Calculated properties

- HfSc3Ni2 in Fmm2: GGA-PBEsol DOS near EF (about ±0.2 eV) 1.630 states/eV per atom
- TiMo in Imma: optB88-vdW DOS near EF (about ±0.2 eV) 1.255 states/eV per atom, average Fermi velocity 3.205 10⁵ m/s
- Fe5Ga in Cmmm, biaxially strained by +1.6% in the (001) plane, cell otherwise fixed: HSE DOS near EF (about ±0.2 eV) 0.297 states/eV per atom, spin polarization near EF -26.98 %, largest atomic spin magnetic moment 3.098 μB, total energy per atom referenced to zero strain 5.819 meV/atom, average in-plane stress (tensile positive) 4.294 GPa
- Pd2CuZn in P4mm: GGA-PBEsol DOS near EF (about ±0.2 eV) 0.361 states/eV per atom, average Fermi velocity 6.879 10⁵ m/s, direction-averaged Drude plasma frequency 6.223 eV, bare in-plane plasma frequency ωp,ab 6.295 eV, c-axis Drude plasma frequency 6.075 eV, orientationally averaged ρλ figure of merit 9.875 10⁻¹⁶ Ω m²
- CaMg2Ag2 in I4/mmm: AM05 DOS near EF (about ±0.2 eV) 0.496 states/eV per atom
- MgNbSb in P4/nmm: WC DOS near EF (about ±0.2 eV) 0.873 states/eV per atom
- W2GeP in P4mm: PBEsol+SOC DOS near EF (about ±0.2 eV) 0.339 states/eV per atom, average Fermi velocity 5.039 10⁵ m/s
- Au4BC in P4/mmm: HISS DOS near EF (about ±0.2 eV) 0.400 states/eV per atom
- CoAuCu in P3m1, biaxial ε∥ = +3%, (11-20) plane: HSE DOS near EF (about ±0.2 eV) 0.308 states/eV per atom, spin polarization near EF -26.35 %, largest atomic spin magnetic moment 2.354 μB, total energy per atom referenced to zero strain 29.22 meV/atom, average in-plane stress (tensile positive) 4.109 GPa
- MoNi5 in Cmmm, under 8 GPa: HSE DOS near EF (about ±0.2 eV) 0.442 states/eV per atom
- Ti3MnFe2 in P4/mmm: SCAN DOS near EF (about ±0.2 eV) 0.478 states/eV per atom, spin polarization near EF -55.12 %, largest atomic spin magnetic moment 0.932 μB
- SrMg2Sn2 in I4/mmm: GGA-PBEsol DOS near EF (about ±0.2 eV) 0.418 states/eV per atom, C11 35.00 GPa, C12 35.92 GPa, C13 34.84 GPa, C33 47.73 GPa, C44 0.84 GPa
- MoAgNi2 in I-4m2: DFT-LDA DOS near EF (about ±0.2 eV) 1.090 states/eV per atom, average Fermi velocity 2.211 10⁵ m/s
- Al2TaC3 in P-3m1: rev-vdW-DF2 DOS near EF (about ±0.2 eV) 0.299 states/eV per atom
- Ta2Nb4C3 in P-3m1: HSE DOS near EF (about ±0.2 eV) 0.205 states/eV per atom
- ZrNiCuSi2 in I-4m2, uniaxial [100] strain of +2.4%: r²SCAN DOS near EF (about ±0.2 eV) 0.266 states/eV per atom, total energy per atom referenced to zero strain 5.052 meV/atom, uniaxial stress (tension positive) 4.878 GPa